When V_O–2F complex near the interface of m-HfO2(001) on a-SiO2 (6.2 angstroms inside the SiO2 (amorphous) from interface 1) is calculated with r2SCAN meta-GGA (remark: one site in one model; shallow levels aren't counted), the stable charge across the gap of monoclinic HfO2 is 0.00 e.